{"compound": "Pt2Si3", "space_group": "#194", "system": "rhodium dopant on a silicon site (6-fold site), sublattice concentration 1/18", "method": "HSE06", "substitution energy [eV]": 0.40}
{"compound": "pyrite-type tin(IV) oxide", "system": "silicon dopant on an oxygen site, sublattice concentration 1/16", "method": "HSE06", "remark": "doubtful: it includes the strain energy of another functional's geometry", "substitution energy [eV]": 5.77}
{"compound": "Mn7PdN2", "space_group": "P4/mmm", "system": "S substituting for N, 1 in 8", "method": "PET-OMat-S (machine-learned potential)", "substitution energy [eV]": 2.55}
{"compound": "RbTlCdSe2", "space_group": "#12", "system": "phosphorus dopant on a selenium site (3-fold site), sublattice concentration 1/12", "method": "HSE06", "substitution energy [eV]": 2.42}
{"compound": "Pt9CuSn2", "space_group": "#123", "system": "gold dopant on a platinum site (site 4 of 4), sublattice concentration 1/18", "method": "r²SCAN", "substitution energy [eV]": 0.31}
{"compound": "Ga4NAs2Sb", "space_group": "#82", "system": "phosphorus dopant on a nitrogen site, sublattice concentration 1/4", "method": "PBEsol", "substitution energy [eV]": -0.32}
{"compound": "Ta2Ru", "space_group": "#164", "system": "gold dopant on a ruthenium site, sublattice concentration 1/12", "method": "HSE06", "substitution energy [eV]": 2.37}
{"compound": "Hf2Ti3N4", "space_group": "P-3m1", "system": "P substituting for N (site 2 of 2), 1 in 16", "method": "SevenNet-0 (machine-learned potential)", "substitution energy [eV]": 2.61}